r²SCAN+rVV10//rev-vdW-DF2 predicts that the reaction Rh(CH2CHCHCH2)(Cp)* → Rh(Cp)* + CH2CHCHCH2* on Rh(111) precovered with 12.7 H per nm² (slab area 1.57 × 10⁻¹⁴ cm² per cell) (remark: the same calculation in rev-vdW-DF2 missed its lab check on clean surfaces' barriers; no saddle was found on the path; the slab's lower magnetic state isn't used) has an E$_{max}$(proposed path) − E(gas-phase reactant) of -0.51 eV. RPBE//rev-vdW-DF2 predicts that SiH$_{2}$I$_{2}$(a) → SiH$_{2}$I(a) + I(a) on Si-terminated NbSi$_{2}$(10$\bar{1}$2) predosed to a coverage of 16.9 Nb atoms/nm² (slab area 1.53 × 10⁻¹⁴ cm² per cell) (remark: the layer has a lower arrangement that the search missed; the surface itself rearranges; the layer rearranges into a lower form than its reference; the layer is metastable; no saddle, as the path falls straight to the products; a reactant or product has no intact minimum; further bonds break past the saddle) has an E$_{max}$(proposed path) − E(gas-phase reactant) of -0.51 eV. RPBE//rev-vdW-DF2 gives the reaction Mo((CH3)3CN)2(N(CH3)2)2* → Mo((CH3)3CN)2(N(CH3)2)* + N(CH3)2* on Si-terminated tetragonal MoSi2(112) precovered with 3.6 I per nm² (slab area 1.65 × 10⁻¹⁴ cm² per cell) (remark: any barrier to entering the layer is left out; no saddle was found on the path) an E$_{max}$(proposed path) − E(gas-phase reactant) of 2.38 eV. RPBE//rev-vdW-DF2 gives AlI$_{3}$* dissociating to AlI$_{2}$* + I* on Al/Ni-terminated NiAl(110) at 3.0 Me-amd/nm² (1.64 nm² cell, Me-amd: N,N'-dimethylacetamidinate) (remark: any barrier to entering the layer is left out; no saddle, as the path falls straight to the products) an E$_{max}$(proposed path) − E(gas-phase reactant) of 3.11 eV. rev-vdW-DF2 predicts that the reaction Ni(CH2CHCH2)(Cp)* → Ni(CH2CHCH2)* + (Cp)* on Ni-terminated δ-Ni2Si(100) (axes b < a < c) precovered with 5.7 CH3 per nm² (slab area 1.05 × 10⁻¹⁴ cm² per cell) (remark: this method missed its lab check on clean surfaces' barriers; the layer rearranges into a higher form than its reference, and a lower one may exist; any barrier to entering the layer is left out; no saddle, and the path may rise further) has an E$_{max}$(proposed path) − E(gas-phase reactant) of 0.09 eV. RPBE//rev-vdW-DF2 gives MoCl$_{5}$* → MoCl$_{4}$* + Cl* on Mo(321) with 7.2 × 10¹⁴ Cl atoms/cm² present beforehand (slab area 1.11 × 10⁻¹⁴ cm² per cell) (remark: the barrier may be too high, as the path starts above the reactants' lowest state; the layer rearranges into a higher form than its reference, and a lower one may exist; any barrier to entering the layer is left out; no saddle was found on the path) an E$_{max}$(proposed path) − E(gas-phase reactant) of 0.92 eV. RPBE//rev-vdW-DF2 predicts that the reaction SiHCl3* → SiCl3* + H* on Ni/Si-terminated NiSi(111) precovered with 7.8 Ni per nm² (1.16 nm² cell) (remark: no saddle, as the path falls straight to the products) has an E$_{max}$(proposed path) − E(gas-phase reactant) of -0.44 eV. RPBE//rev-vdW-DF2 predicts that the reaction SiH$_{2}$I$_{2}$* → SiHI$_{2}$* + H* on Si-terminated TaSi$_{2}$(10$\bar{1}$2) precovered with 3.9 N(CH$_{3}$)$_{2}$ per nm² (slab area 1.53 × 10⁻¹⁴ cm² per cell) (remark: the layer rearranges into a higher form than its reference, and a lower one may exist; the barrier may be far too high, as the top wasn't joined to the reactant; any barrier to entering the layer is left out; no saddle, as the path falls straight to the products) has an E$_{max}$(proposed path) − E(gas-phase reactant) of 1.97 eV. RPBE//rev-vdW-DF2 predicts that the reaction SiH3CH3* → SiH2CH3* + H* on Si-terminated PtSi(011) (axes b < a < c) precovered with 17.7 Pt per nm² (1.58 nm² cell) (remark: no saddle was found on the path; the top lies below the separated reactants or products) has an E$_{max}$(proposed path) − E(gas-phase reactant) of 0.20 eV and a peak energy shift ΔE$_{peak}$ vs. the clean surface (proposed path, gas-referenced energies) of -0.39 eV. rev-vdW-DF2 gives the reaction RhCl(CO)2* → Rh(CO)2* + Cl* on Al/Rh-terminated RhAl(110) precovered with 5.9 CH3 per nm² (1.01 nm² cell) (remark: this method missed its lab check on clean surfaces' barriers; any barrier to entering the layer is left out; no saddle, as the path falls straight to the products; the top lies below the separated reactants or products) an E$_{max}$(proposed path) − E(gas-phase reactant) of -2.71 eV. RPBE//rev-vdW-DF2 gives BH$_{2}$OC(CH$_{3}$)(CHC(CH$_{3}$)(O))* → BHOC(CH$_{3}$)(CHC(CH$_{3}$)(O))* + H* on Ir(100) (remark: no saddle was found on the path) an E$_{max}$(proposed path) − E(gas-phase reactant) of -0.35 eV. rev-vdW-DF2 predicts that the reaction Ti(CH3)Cl3* → Ti(CH3)Cl2* + Cl* on Al-terminated γ-TiAl(110) precovered with 6.6 C2H5 per nm² (slab area 1.37 × 10⁻¹⁴ cm² per cell) (remark: this method missed its lab check on clean surfaces' barriers; the barrier may be far too high, as the path may not begin at the reactant's lowest pose; the surface itself rearranges; the layer rearranges into a higher form than its reference, and a lower one may exist; may include a further rebuilding of the surface; the barrier may be far too high, as the top wasn't joined to the reactant; no saddle, as the path falls straight to the products) has an E$_{max}$(proposed path) − E(gas-phase reactant) of 1.18 eV. rev-vdW-DF2 gives the surface reaction Br$_{2}$(ads) → 2 Br(ads) on Si-terminated WSi$_{2}$(112) (tetragonal phase) (remark: this method missed its lab check; no saddle, as the path falls straight to the products; a reactant or product has no intact minimum) an E$_{max}$(proposed path) − E(gas-phase reactant) of -1.33 eV.